Si2H6 adsorbed on β-Si3N4(0001) with 6.0 NH2 and 6.0 NH per nm², coverage 0.67 per nm², intact | r2SCAN+rVV10 | shortest nonbonded distance from adsorbate Si to surface N 3.23 Å | largest change in Si-H bond length on adsorption -0.020 Å | largest change in Si-Si bond length on adsorption 0.008 Å